DFT results

1. 1:2 ordered perovskite Ba3MgNb2O9, self-localized electron: r2SCAN self-trapping energy 0.15 eV, trap level below the conduction band edge 0.97 eV, distortion energy E_dist 0.82 eV
2. BaSn2O3 (C2/c), self-trapped hole: r2SCAN (remark: no self-trapped carrier was found) self-trapping energy 0.00 eV
3. IrF3 (R-3c), self-trapped hole: r2SCAN (remark: no self-trapped carrier was found) self-trapping energy 0.00 eV
4. Y2O2(O2) (#12), self-localized electron: r2SCAN self-trapping energy 2.85 eV, trap level below the conduction band edge 4.46 eV, distortion energy E_dist 1.61 eV, hopping energy barrier E_hop 0.86 eV
5. beta-YF3, self-localized hole: r2SCAN self-trapping energy 1.57 eV, level position above the VBM 4.24 eV, distortion energy E_dist 2.67 eV, hopping energy barrier E_hop 0.15 eV
6. WMoS4 (P-6m2), self-trapped hole: r2SCAN+rVV10 (remark: no self-trapped carrier was found) self-trapping energy 0.00 eV
7. Ag2HgSiS4 (#121), self-localized hole: r2SCAN (remark: no self-trapped carrier was found) self-trapping energy 0.00 eV
8. α-SrCN2, self-localized hole: r2SCAN self-trapping energy 0.43 eV, level position above the VBM 1.26 eV, distortion energy E_dist 0.83 eV, hopping energy barrier E_hop 0.11 eV